optB88-vdW//rev-vdW-DF2 predicts that Mo(N(CH3)2)4 adsorbed on Mo(111) (remark: the same calculation in rev-vdW-DF2 missed its lab check on binding energies) has a harmonic free energy of adsorption at 10 Pa (200 °C) of -1.84 eV, a harmonic free energy of adsorption at 10 Pa (300 °C) of -1.49 eV and a harmonic free energy of adsorption at 10 Pa (400 °C) of -1.14 eV.